Computed values

According to r²SCAN+rVV10, tetragonal KNdTe4 (P4/nbm, #125) has a ⟨q_Bader⟩(K) of 0.80 e, a ⟨q_Bader⟩(Nd) of 1.71 e and a ⟨q_Bader⟩(Te) of -0.63 e.
According to r2SCAN, monoclinic K2Ca6Si4O15 (P2/c, #13) has a ⟨q_Bader⟩(K) of 0.83 e, a ⟨q_Bader⟩(Ca) of 1.61 e, a ⟨q_Bader⟩(Si) of 3.30 e and a ⟨q_Bader⟩(O) of -1.63 e.
At the r2SCAN level, monoclinic Na2UB2O7 (C2/c, #15) shows a ⟨q_Bader⟩(Na) of 0.90 e, a ⟨q_Bader⟩(U) of 3.06 e, a ⟨q_Bader⟩(B) of 2.42 e and a ⟨q_Bader⟩(O) of -1.39 e.
At the r2SCAN level, tetragonal LaCrAsO (P4/nmm, #129) shows a ⟨q_Bader⟩(La) of 2.00 e, a ⟨q_Bader⟩(Cr) of 0.75 e, a ⟨q_Bader⟩(As) of -1.40 e and a ⟨q_Bader⟩(O) of -1.35 e.